aqueous conversion of [Pb(NO3)2(H2O)2] (roughly pentagonal pyramidal, singlet, ligand bound by 4 O) to [Pb(NO3)2(H2O)] (square pyramidal, singlet, ligand bound by 4 O), balanced by liquid water; ligand, in any protonation state: nitrate by ωB97M-V/SMD//B3LYP-D4 with no outer waters (remark: not checked against measurements; a structure keeps a stray imaginary mode) -> Gibbs energy change under standard-state conditions at 25 °C 1.1 kJ mol⁻¹
aqueous conversion of [MoO2(C6H5O3)(OH)(H2O)] (distorted octahedral, singlet, ligand bound by 1 carbonyl O and 1 phenolic O) to [MoO2(C6H5O3)(OH)] (trigonal bipyramidal, singlet, ligand bound by 1 carbonyl O and 1 phenolic O), balanced by liquid water; ligand, in any protonation state: maltolate by ωB97M-V/SMD//B3LYP-D4 with no outer waters (remark: not checked against measurements) -> Gibbs energy change under standard-state conditions at 25 °C 3.6 kJ mol⁻¹
aqueous conversion of [Au(CH2N5)(H2O)] (linear, singlet, ligand bound by 1 ring N) to [Au(CH3N5)(OH)] (linear, singlet, ligand bound by 1 ring N, protonated at ring N), balanced by liquid water; ligand, in any protonation state: 5-aminotetrazolate by r2SCAN-D4/SMD//B3LYP-D4 with no outer waters (remark: not checked against measurements) -> Gibbs energy change under standard-state conditions at 25 °C -6.5 kJ mol⁻¹
aqueous conversion of [In(C4H4O6)(H2O)4]⁺ (octahedral, singlet, ligand bound by 1 alcohol O and 1 carboxyl O, protonated at alcohol O and carboxyl O) to [In(C4H5O6)(OH)(H2O)4]⁺ (octahedral, singlet, ligand bound by 1 carboxyl O, protonated at alcohol O ×2 and carboxyl O), balanced by liquid water; ligand, in any protonation state: L-tartrate by ωB97M-V/SMD//B3LYP-D4 with no outer waters (remark: not checked against measurements) -> Gibbs energy change under standard-state conditions at 25 °C 11.8 kJ mol⁻¹
aqueous conversion of [In(C3H2O4)(H2O)4]⁺ (octahedral, singlet, ligand bound by 2 carboxyl O) to [In(C3H3O4)(OH)(H2O)4]⁺ (octahedral, singlet, ligand bound by 1 carboxyl O, protonated at carboxyl O), balanced by liquid water; ligand, in any protonation state: malonate by PBE0-D3(BJ)/SMD//B3LYP-D4 with no outer waters (remark: not checked against measurements) -> Gibbs energy change under standard-state conditions at 25 °C 14.7 kJ mol⁻¹
the aqueous conversion of [BF2(OH)(H2O)] (tetrahedral, singlet) to [BF2(OH)] (trigonal planar, singlet), balanced by liquid water by r2SCAN-D4/SMD//B3LYP-D4 with no outer waters (remark: not checked against measurements) -> Gibbs energy change under standard-state conditions at 25 °C 8.1 kJ mol⁻¹
aqueous conversion of [Fe(C2H8NO)2(OH)2(H2O)2]³⁺ (octahedral, sextet, ligand bound by 2 alcohol OH, protonated at amine N ×2 and coordinated alcohol O ×2) to [Fe(C2H7NO)(C2H8NO)(OH)(H2O)3]³⁺ (octahedral, sextet, ligand bound by 1 alcohol O and 1 alcohol OH, protonated at amine N ×2 and coordinated alcohol O), balanced by liquid water; ligand, in any protonation state: ethanolamine by r2SCAN-D4/SMD//B3LYP-D4 with no outer waters (remark: not checked against measurements) -> Gibbs energy change under standard-state conditions at 25 °C -9.1 kJ mol⁻¹
the aqueous conversion of [Sc(H2PO4)(H2O)5]²⁺ (octahedral, singlet, ligand bound by 1 phosphoryl O, protonated at phosphoryl O ×2) to [Sc(H2PO4)(H2O)6]²⁺ (capped trigonal prismatic, singlet, ligand bound by 1 phosphoryl O, protonated at phosphoryl O ×2), balanced by liquid water; ligand, in any protonation state: phosphate by PBE0-D3(BJ)/SMD//B3LYP-D4 with no outer waters (remark: not checked against measurements) -> Gibbs energy change under standard-state conditions at 25 °C 14.4 kJ mol⁻¹
aqueous conversion of [Fe(C2H8N2)(OH)(H2O)3]²⁺ (octahedral, sextet, ligand bound by 2 amine N) to [Fe(C2H9N2)(OH)2(H2O)3]²⁺ (octahedral, sextet, ligand bound by 1 amine N, protonated at amine N), balanced by liquid water; ligand, in any protonation state: ethylenediamine by ωB97M-V/SMD//B3LYP-D4 with no outer waters (remark: not checked against measurements) -> Gibbs energy change under standard-state conditions at 25 °C 20.0 kJ mol⁻¹
aqueous conversion of [Fe(C3H4N2)(H2O)5]²⁺ (octahedral, quintet, ligand bound by 1 ring N, protonated at ring N) to [Fe(C3H4N2)(H2O)4]²⁺ (trigonal bipyramidal, quintet, ligand bound by 1 ring N, protonated at ring N), balanced by liquid water; ligand, in any protonation state: pyrazole by r2SCAN-D4/SMD//B3LYP-D4 with no outer waters (remark: not checked against measurements) -> Gibbs energy change under standard-state conditions at 25 °C 13.5 kJ mol⁻¹
the aqueous conversion of [Zr(C2H3O2)(OH)(H2O)6]²⁺ (dodecahedral, singlet, ligand bound by 1 carboxyl O) to [Zr(C2H3O2)(OH)(H2O)4]²⁺ (pentagonal bipyramidal, singlet, ligand bound by 2 carboxyl O), balanced by liquid water; ligand, in any protonation state: acetate by r2SCAN-D4/SMD//B3LYP-D4 with no outer waters (remark: not checked against measurements) -> Gibbs energy change under standard-state conditions at 25 °C -15.4 kJ mol⁻¹
the aqueous conversion of [Co(OH)2(H2O)4] (octahedral, quartet) to [Co(OH)2(H2O)3] (trigonal bipyramidal, quartet), balanced by liquid water by ωB97M-V/SMD//B3LYP-D4 with 12 explicit outer waters and a learned potential's vibrations (remark: not checked against measurements; unsure by about 10 kJ/mol) -> Gibbs energy change under standard-state conditions at 25 °C 1.0 kJ mol⁻¹